1. YCaF5 (C2/c): r²SCAN electron effective mass perpendicular to the bc plane 1.4 m_0, me* along b 2.5 m_0, me*[001] 3.9 m_0
2. HfBi2CaO6 (R3): r2SCAN shifted to the HSE06 gap + SOC zero-frequency electronic refractive index 2.26, clamped-ion dielectric permittivity ε(∞) 5.11, 589 nm refractive index 2.36, birefringence in the long-wavelength limit 0.056, Δn(589 nm) 0.075, νd 16